We ran r2SCAN meta-GGA on orthorhombic La$_{3}$ZnO [Imma, no. 74] and found that its phonon-limited resistivity at 300 K along the most conductive direction (r2SCAN, with any spin-orbit correction) is 91.70 micro-ohm cm.

We ran r2SCAN meta-GGA on BaPd2In3 [Cmcm] and found that its phonon-limited resistivity at 300 K along the most conductive direction (r2SCAN, with any spin-orbit correction) is 38.90 micro-ohm cm.

When tetragonal Ti$_{4}$N$_{5}$ [I4/m, no. 87] is calculated with r2SCAN meta-GGA, the phonon-limited resistivity at 300 K along the most conductive direction (r2SCAN, with any spin-orbit correction) is 63.34 micro-ohm cm.

We ran r2SCAN meta-GGA on monoclinic Ca$_{2}$Pd$_{2}$Cd [C2/c, no. 15] and found that its phonon-limited resistivity at 300 K along the most conductive direction (r2SCAN, with any spin-orbit correction) is 12.22 micro-ohm cm.

When orthorhombic Sc$_{2}$ZnGa$_{5}$ [Pbam, no. 55] is calculated with r2SCAN meta-GGA, the phonon-limited resistivity at 300 K along the most conductive direction (r2SCAN, with any spin-orbit correction) is 10.99 micro-ohm cm.

We ran r2SCAN meta-GGA on ScTi2N3 [C2/m] (spin-orbit: if heavy) and found that its phonon-limited resistivity at 300 K along the most conductive direction (r2SCAN, with any spin-orbit correction) is 20.05 micro-ohm cm, its maximum-to-minimum directional resistivity ratio from r2SCAN with any spin-orbit coupling correction is 1.36, its ρ$_{ph}$(77 K) from Ziman's formula (r2SCAN, with any SOC correction) is 1.76 micro-ohm cm, its r2SCAN phonon-limited temperature coefficient of resistivity α at 300 K with any correction for spin-orbit coupling is 0.452 % per K, its Drude relaxation time at 300 K (r2SCAN, with any spin-orbit correction) is 7.1 fs and its plasma frequency (r2SCAN, with any SOC correction) is 5.43 eV.

When tetragonal TiMo$_{4}$ [I4/m, no. 87] (spin-orbit: if heavy) is calculated with r2SCAN meta-GGA, the phonon-limited resistivity at 300 K along the most conductive direction (r2SCAN, with any spin-orbit correction) is 6.89 micro-ohm cm, the maximum-to-minimum directional resistivity ratio from r2SCAN with any spin-orbit coupling correction is 1.18, the ρ$_{ph}$(77 K) from Ziman's formula (r2SCAN, with any SOC correction) is 0.79 micro-ohm cm, the r2SCAN phonon-limited temperature coefficient of resistivity α at 300 K with any correction for spin-orbit coupling is 0.387 % per K, the Drude relaxation time at 300 K (r2SCAN, with any spin-orbit correction) is 15.7 fs and the plasma frequency (r2SCAN, with any SOC correction) is 6.38 eV.

We ran r2SCAN meta-GGA on orthorhombic Nb$_{2}$B$_{3}$ [Cmcm, no. 63] and found that its phonon-limited resistivity at 300 K along the most conductive direction (r2SCAN, with any spin-orbit correction) is 9.11 micro-ohm cm.